DFT results

Task: estimate the r²SCAN result for hydrogen interstitial defect in a-Ga-Zn-O, Ga/Zn = 2/1 (charge state q = -1, hydroxyl with r(O–Ga) = 1.93, 2.09 Å and r(H···O) = 1.97 Å to the next O) (remark: a learned potential made the glass; this method's wavenumbers just missed their lab check).
Answer: O-H stretching vibration wavenumber without anharmonic correction 3587 cm⁻¹, O-H bond length 0.973 Å and QTAIM charge of H 0.60 e

Task: estimate the B3LYP-D4/C-PCM result for the first intermediate in the aqueous cleavage of the Si-O bond of SiF3-OPO(OH)2 (a cluster model of phosphosilicate glass) by F⁻ (3 further explicit waters, etchant at 1 mol/L, associative path; at this point: adduct).
Answer: r(Si–O_leaving) 1.660 Å

Q: What does r2SCAN+rVV10 give for one Na atom on free-standing pristine monolayer h-BN, at 2% biaxial tension (at the transition state for crossing the sheet)?
A: The absolute out-of-plane displacement from the sheet mid-plane is 0.10 Å, the Bader effective charge of Na, positive for electron loss is 0.82 e, the Hirshfeld moment on Na is 0.10 Bohr magnetons, the net spin moment is 1 Bohr magnetons, the minimum Na–N separation is 2.04 Å and the minimum Na–B separation is 2.19 Å.

Q: What does harmonic transition-state theory on RPBE//rev-vdW-DF2 give for the reaction Al(CH3)2Br* → Al(CH3)Br* + CH3* on Al/Sc-terminated Al3Sc(111)?
A: The log10 of the rate constant of the forward reaction in s⁻¹ at 200 °C is 6.4, the log10 of the rate constant of the forward reaction in s⁻¹ at 300 °C is 7.4, the log10 of the rate constant of the forward reaction in s⁻¹ at 400 °C is 8.2, the log10 of the backward rate constant in site⁻¹ s⁻¹ at 300 °C and unit coverages is 6.9 and the log₁₀ of the surface reaction probability per collision from the gas phase at 300 °C is -5.3.

Task: estimate the ωB97M-V//ωB97X-D3(BJ) result for gaseous C2F3Cl (name: chlorotrifluoroethylene).
Answer: vertical ionization potential 9.96 eV, IE_ad 9.50 eV and EA_ad 0.20 eV

Q: What does ωB97M-V//r2SCAN+rVV10 give for the reaction Ga* + 3 F* + Al(CH3)3(g) → Ga vacancy + GaF2(CH3)(g) + AlF(CH3)2(g) at a top Ga atom (originally bonded to 3 F and 2 O) on fluorinated β-Ga2O3(010), with 11.6 F per nm² (1.37 nm² cell) (remark: r2SCAN+rVV10 missed its lab check on which materials etch; the surface is metastable, as it has a lower form)?
A: The overall energy of reaction per atom etched is 3.27 eV.

Q: What does r2SCAN+rVV10 give for the reaction Cl* + H* → HCl(g) (recombinative desorption) at neighbouring atoms of two dimers in one row (Ge-Cl and Ge-H) on H-precovered Ge0.875Sn0.125(001)-(2×1), reaction site excepted, under −1.9% epitaxial strain to match Ge (lateral cell area of 2.56 nm²) (remark: one random arrangement of the alloy; the saddle may be that of another motion)?
A: The zero-point energy correction to the activation energy is -0.04 eV.

Task: estimate the r2SCAN+rVV10 result for a shorted capacitor of wurtzite Al0.86Sc0.14N (0001) between Mo(111) electrodes (8 cation planes thick, ordered alloy with zigzag chains of the rarer cation, bcc Mo strained to fit the film, abrupt single-domain model) (remark: this method missed its lab check; the electrode is strained by up to 5.8%; includes any change in the interface's bonding).
Answer: change in electron Schottky barrier height on polarization reversal (P away from minus toward the electrode) 0.24 eV, n-type Schottky barrier shift for P away from the electrode relative to P toward it, rescaled to a thick ferroelectric layer 0.24 eV and screening length λ_eff 0.009 Å

Q: What does rev-vdW-DF2 give for Cu in place of one Si atom in the top plane of the Mo/Si-terminated tetragonal MoSi2(110) surface (remark: this method missed its lab check on pure metals)?
A: The substitution energy of Cu for Si relative to bulk Cu and bulk Si is 0.48 eV.

Q: What does ωB97X-D3(BJ) give for gaseous AlMe(NiPr2)⁺ (singlet, cation of: (diisopropylamido)(methyl)aluminium)?
A: The E_ZPE is 6.299 eV.

Task: estimate the r2SCAN+rVV10 result for wurtzite GaN with Sc on 16.7% of the cation sites, with the dopants confined to every second basal plane (stress-free, Ga40Sc8N48 cell) (remark: this method missed its lab check).
Answer: optical dielectric constant normal to the c-axis 5.63 and ε∞,∥ 5.71

Q: What does LAK ΔSCF on r2SCAN geometries give for a Ga atom (neighbours O at 1.84, 1.86 and 1.89 Å; H at 1.53 Å; nearest metal Zn at 2.85 Å; 1.53 Å from the defect) at an O vacancy holding one H (charge -1; as H on metal; the missing O was bonded to 2 In and 1 Ga; nearest metals In at 1.6 Å, In at 2.0 Å, In at 2.9 Å, In at 3.5 Å and Ga at 3.5 Å) in reduced-density amorphous InGaZnO4 (ρ = 5.24 g cm⁻³) (remark: not checked against measurements; a learned potential made the glass; metals trap two of the electrons, and in HSE06 such forms are almost never as stable as charge +1; without the cell's charged background, about 0.2 eV higher per unit of positive charge)?
A: The Ga 2p core-level binding energy shift relative to the Ga average in the defect-free film is 0.34 eV.

Task: estimate the transition-state theory on optB88-vdW//r2SCAN+rVV10 result for the reaction Hacac → C5H7O2* + H* (by C-H scission; Hacac = acetylacetone (enol)) on bare Ru(0001) surface (10 Pa gas pressure, 1.01 nm² cell) (remark: r2SCAN+rVV10 missed its lab check on sticking probabilities).
Answer: log10 of the net turnover frequency in s⁻¹ at 150 °C, neglecting competing reactions 4.4, log10 of the net turnover frequency in s⁻¹ at 250 °C, neglecting competing reactions 4.4, log10 of the net turnover frequency in s⁻¹ at 350 °C, neglecting competing reactions 4.3 and log10 of the net turnover frequency in s⁻¹ at 450 °C, neglecting competing reactions 4.3

Q: What does HSE06 on r2SCAN geometries give for substitutional Pt on the Si site at the 30° Shockley partial dislocation in silicon [Fd-3m, cubic] (Burgers vector 1/6⟨112⟩, line along ⟨110⟩, glide plane (111), core structure: glide set, with its core atoms paired along the line, one defect per 15.4 Å of line) (remark: not checked against measurements)?
A: The ground-state charge of the core-segregated defect with EF at the middle of the band gap is 0.00 e, the equilibrium charge state q in the bulk for EF = E_VBM + Eg/2 is 0.00 e, the charge transition level ε(0/-1) at the dislocation core, relative to the bulk VBM is 0.72 eV, the charge transition level ε(-1/-2) at the dislocation core, relative to the bulk VBM is 1.01 eV, the bulk defect level (+2/+1) above Ev is 0.07 eV and the bulk defect level (+1/0) above Ev is 0.35 eV.

Task: estimate the GGA-PBEsol result for a freestanding 0.69-nm-thick (110)-oriented thin film of platinum [Fm-3m, cubic] (5-layer slab).
Answer: N(EF) 2.25 states/(eV atom)

Q: What does r2SCAN+rVV10 give for free-standing TiO2 in the rutile structure (P42/mnm, (110) slab, thickness = 4 cation layers) (2 by 1 cell, each surface having taken up 4 HF for every 38 Å²) (remark: the same calculation in HSE06 missed its lab check; some molecules are loosely bound and turn easily; sensitive to the arrangement of H; the k-mesh can miss a band edge)?
A: The bulk-referenced ionization potential (average of the two surfaces) is 8.24 eV.

Task: estimate the r²SCAN result for Ba-doped polar orthorhombic ZrO2 (Pca2₁) with Ba on 3.12% of cation sites and charge-compensating vacancies on 1.56% of O sites (in-plane lattice fixed to the polar phase's (111) plane at +2% biaxial strain, most stable orientation of this phase, one Zr31BaO63 special quasirandom structure) (remark: not checked against measurements).
Answer: shortest cell edge in the pseudocubic setting 5.117 Å, intermediate axis length of the pseudocubic unit cell 5.155 Å and longest edge of the pseudocubic cell 5.356 Å

Q: What does r²SCAN give for an unsaturated bond on Si coordinated by two Si atoms and one O atom close to where the HfO2/SiO2 film meets the Si(001) surface (model 2) (0.6 Å from the bottom SiO2/Si(001) interface (interface 4), on the Si side) (remark: one site in one model; shallow levels aren't counted)?
A: The stable charge q for EV ≤ EF ≤ EC of Si is 0.00 e.

Q: What does rev-vdW-DF2 give for the reaction Ir(hfac)(CO)2* → Ir(CO)2* + hfac* on Ir(111) (hfac: hexafluoroacetylacetonate) (remark: this method missed its lab check; DFT didn't follow the whole path)?
A: The ETS − EIS, with the adsorbed reactant as initial state is 0.85 eV and the transition-state energy referenced to the vapor-phase reactant is -2.00 eV.

Task: estimate the r2SCAN+rVV10//rev-vdW-DF2 result for CHCCHC/θ-CuAl2(001) (Al-terminated) (remark: the same calculation in rev-vdW-DF2 missed its lab check; the surface itself rearranges).
Answer: formation energy relative to CH4(g) and H2(g) 6.53 eV

Task: estimate the r2SCAN+rVV10 result for the etch step (*O)3SiF + CH3F(g) → (*O)2SiF2 + *OCH3 (CH3F breaking the Si-O back bond) on α-cristobalite SiO2(101) with 4.9 single silanols per nm² (1.63 nm² cell) (remark: charges from the smooth valence density).
Answer: q_Bader(reacting Si) at the TS 3.28 e, q_Bader(reacting O) at the TS -1.49 e, q_Bader(reacting C) at the TS 0.05 e and q_Bader(reacting F) at the TS -0.77 e

Q: What does B2GP-PLYP-D3(BJ)//ωB97X-D3(BJ) give for the gas-phase dissociation Ir(hfac)(CO)2 → Ir(CO)2 + hfac (hfac: hexafluoroacetylacetonato) (remark: not checked against measurements)?
A: The BDE(0 K) is 4.99 eV.

Q: What does rev-vdW-DF2//r2SCAN+rVV10 give for the etch step (*Ge)(*GeH)(*Si)Si(OH) + H2O(g) → (*GeH)(*Si)Si(OH)2 + *GeH (H2O breaking the Si-Ge back bond) on Si0.5Ge0.5(100), with OH on each dimer's Si and H on its Ge, on alternate sides of the row (at the Si that starts bonded to O at 1.66, Si at 2.36, Ge at 2.39 and Ge at 2.47 Å, whose 2.39 Å bond breaks, 1.22 nm² cell) (remark: not checked against measurements; one random arrangement of the alloy)?
A: The initial-state adsorption energy Ead (negative for binding) is -0.66 eV, the relative energy of the product (separated reactants = 0) is -0.21 eV and the relative energy of the product at the best site found (separated reactants as zero) is -0.28 eV.

Task: estimate the LAK result for oxygen vacancy in Ru(0001)/a-HfO2/Ru(0001) stack (site in the amorphous HfO2 film with 3 Hf bonds, 3.3 Å from the electrode's outermost plane at interface 1, 10.5×10¹³ cm⁻²) (remark: one site in one model; far spins add noise; not checked against measurements).
Answer: defect formation energy at the electrode Fermi level, referenced to O2 molecules 5.65 eV, energy change on transferring O from this site to an interstitial site within the gate metal (negative if favorable) 6.74 eV and O transfer energy from this site to the nearer interface (negative = favourable) 2.18 eV